DFT results

At the PBE+D3(BJ) level, monoclinic C2CuN2Te2 (space group C2/m) shows an electronic density of states near the Fermi level (within about 0.2 eV) of 0.114 states/eV per atom.
According to MACE-MPA-0 (machine-learned potential), orthorhombic Hf2S3Te (space group Ima2) has a lowest zone-center optical phonon frequency (negative if imaginary) of 45.08 1/cm.
According to r2SCAN meta-GGA, hexagonal MoN2Ti (space group P-6m2) has an electronic density of states near the Fermi level (within about 0.2 eV) of 0.557 states/eV per atom and a mean Fermi velocity ⟨vF⟩ of 2.415 10⁵ m/s.
At the DFT (PBEsol) level, MgZnSe2 (space group P3m1) (+0.8% biaxial strain in the (0001) plane) shows a mean atomic volume of 24.4 Å^3/atom.